First-principles data

WC run on NbP (space group P63/mmc), started as NiAs type (remark: doubtful: it includes the strain energy of another functional's geometry) finished: energy relative to the I41md phase = 54.91 meV/atom